Computed values

We ran r²SCAN on In5 Pd2 Zr1 in I4/mmm and found that its density of electronic states g(E) within roughly 0.2 eV on either side of the Fermi level is 0.229 states/eV per atom. When Li1 P2 Pd2 Sm1 in P-3m1 (at the lattice parameters of LiSmCu2P2) is calculated with BEEF-vdW, the density of electronic states g(E) within roughly 0.2 eV on either side of the Fermi level is 1.432 states/eV per atom, the electron spin polarization in an energy window around EF is 64.20 % and the largest single-site spin moment (m_max) is 5.341 μ_B. We ran r²SCAN on Ga1 N2 Ni1 Zr4 in P-6m2 and found that its density of electronic states g(E) within roughly 0.2 eV on either side of the Fermi level is 0.687 states/eV per atom. When In5 Zn1 Zr4 in P4/mmm is calculated with GGA-PBEsol, the density of electronic states g(E) within roughly 0.2 eV on either side of the Fermi level is 0.590 states/eV per atom.